PET-OMAD-S (machine-learned potential) predicts that HgZnTe2 (P3m1) has an elastic constant C44 of 14.04 GPa, a Poisson's ratio (Hill average) of 0.338, a longitudinal speed of sound in a polycrystal of 3.044 km/s, a transverse speed of sound in a polycrystal of 1.507 km/s and an elastic Debye temperature of 159.9 K.